Simulation summary

Calculations on hexagonal LaHBr2 (P6_3/mmc) with rev-vdW-DF2 yield a magnetic moment per atom of 0.0 μ_B/atom.

With GGA-PBEsol, we obtain for orthorhombic Na2ZnS2 (Ibam) a magnetic moment per atom of 0.0 μ_B/atom.

With r2SCAN+rVV10, we obtain for La2NCl3 (P42/mcm) a magnetic moment per atom of 0.0 μ_B/atom.

With r2SCAN meta-GGA, we obtain for monoclinic Ba2HfOF6 (C2/c) a magnetic moment per atom of 0.0 μ_B/atom.

Calculations on orthorhombic K2SrWO5 (Imm2) with GGA-PBEsol yield a magnetic moment per atom of 0.0 μ_B/atom.

With r2SCANh, we obtain for tetragonal Bi2MgO6 (P4_2/mnm) a magnetic moment per atom of 0.0 μ_B/atom.

Calculations on monoclinic KCuCr2S4 (C2) with r2SCAN meta-GGA (remark: the magnetic order is undecided) yield a magnetic moment per atom of 0.8 μ_B/atom.

With r2SCAN+rVV10, we obtain for BaNi2BeGe (Pnma) a magnetic moment per atom of 0.0 μ_B/atom.

Calculations on orthorhombic LiNiVO4 (Imma) with PBE+U yield a magnetic moment per atom of 0.0 μ_B/atom.

With r2SCAN+U, we obtain for cubic Li2BiFe3O8 (P4_332) a magnetic moment per atom of 0.0 μ_B/atom.

With r2SCAN+U, we obtain for orthorhombic NaCrTi2O6 (Cmmm) a magnetic moment per atom of 0.0 μ_B/atom.

Calculations on hexagonal BaPtO3 (P6_3/mmc) with GGA-PBE yield a magnetic moment per atom of 0.0 μ_B/atom.

Calculations on orthorhombic FeF3 (Cmmm) with r2SCAN meta-GGA yield a magnetic moment per atom of 0.0 μ_B/atom.

With r2SCAN meta-GGA, we obtain for Rh3Be4 (R-3) a magnetic moment per atom of 0.0 μ_B/atom.

Calculations on orthorhombic Cs2CrBr4 (Cmce) with r2SCAN+U+rVV10 (remark: the magnetic order is undecided) yield a magnetic moment per atom of 0.6 μ_B/atom.

Calculations on hexagonal VO (P6_3/mmc) with HSE06 hybrid DFT yield a magnetic moment per atom of 0.0 μ_B/atom.

Calculations on tetragonal ordered Cd0.2Zn0.8Te (I-4) with HSEsol yield a magnetic moment per atom of 0.0 μ_B/atom.

With GGA-PBEsol, we obtain for hexagonal Cr3N (P6_322) a magnetic moment per atom of 0.0 μ_B/atom.

Calculations on Na6MnS4 (P63mc) with r2SCAN meta-GGA yield a magnetic moment per atom of 0.0 μ_B/atom.

Calculations on monoclinic Na2ThS3 (C2/c) with HSEsol yield a magnetic moment per atom of 0.0 μ_B/atom.

Calculations on Sc3Hf6Co2Ni6 (P-31m) with r2SCAN meta-GGA yield a magnetic moment per atom of 0.0 μ_B/atom.

With r2SCAN+U, we obtain for BiMnO(PO4) (P21/c) a magnetic moment per atom of 0.0 μ_B/atom.

Calculations on hexagonal Cs5AuTe2 (P6_3/mmc) with GGA-PBE yield a magnetic moment per atom of 0.0 μ_B/atom.

Calculations on hexagonal Ti8Ge (P-62m) with r2SCAN meta-GGA yield a magnetic moment per atom of 0.0 μ_B/atom.